First-principles data

Q: What does r2SCAN meta-GGA give for Ga$_4$NP$_2$As (Pmm2)?
A: The ΔH$_f$ is -0.39 eV atom⁻¹.

Q: What does DFT (PBEsol) give for Cd$_2$HgS$_3$ (P6$_3$mc)?
A: The min. optical phonon freq. at Γ (imag. as negative) is 19.69 cm⁻¹, the Tr(κ$_L$)/3 at 300 K is 3.003 W m-1 K-1, the κ$_{ph}$(300 K) perpendicular to the c axis is 3.474 W m-1 K-1, the lattice thermal conductivity parallel to c (300 K) is 2.062 W m-1 K-1 and the isotropic average of the lattice thermal conductivity tensor at 300 K in the absence of isotopic disorder is 3.076 W m-1 K-1.

Task: estimate the DFT (PBEsol) result for Na2Li2HfO4 (C2/m).
Answer: theoretical smallest valence-to-conduction band gap at the same k-point 3.294 eV

Task: estimate the DFT-LDA result for TiMo$_3$Se$_2$Te$_6$ (P3m1) ([1$\bar{1}$00] axis strained uniaxially by -2%).
Answer: N(E) within ~0.4 eV of E$_F$ 0.336 states/eV per atom

Q: What does revTPSS give for Ag$_2$CaSnCl$_6$ (R3)?
A: The electron band mass is 1.86 m0.

Task: estimate the r2SCAN meta-GGA result for B$_5$AlP$_4$As$_2$ (P3m1).
Answer: atomic volume 13.7 Å^3/atom

Q: What does AK13 give for Ba$_4$Hf$_3$PbO$_{12}$ (P4/mmm)?
A: The electron band mass is 0.53 m0.

Q: What does PET-OMAD-S (machine-learned potential) give for HfRuC (P$\bar{6}$2m)?
A: The stiffness matrix element C44 is 167.7 GPa, the Poisson's ratio (Hill) is 0.257, the longitudinal wave velocity of the polycrystalline aggregate is 5.997 km s⁻¹, the transverse sound velocity v$_t$ of the polycrystalline aggregate is 3.430 km s⁻¹ and the Debye temperature (elastic) is 493.2 K.

Task: estimate the SevenNet-l3i5 (machine-learned potential) result for Mo2PdSi3 (Amm2).
Answer: ΔH$_f$ -0.33 eV atom⁻¹

Q: What does r2SCAN meta-GGA give for V$_8$Au (I4/mmm) ((001) in-plane biaxial strain of -2%)?
A: The min. optical phonon freq. at Γ (imag. as negative) is 127.6 cm⁻¹.

Q: What does WC give for TiAg$_2$Au (Fmmm)?
A: The N(E) within ~0.4 eV of E$_F$ is 1.067 states/eV per atom, the spin polarisation of the electronic states near the Fermi level is 29.38 % and the maximum spin magnetic moment on a single atom is 0.615 μ_B.

Q: What does PET-OMat-S (machine-learned potential) give for Zn$_4$STe$_3$ (C2/m)?
A: The min. optical phonon freq. at Γ (imag. as negative) is -70.21 cm⁻¹.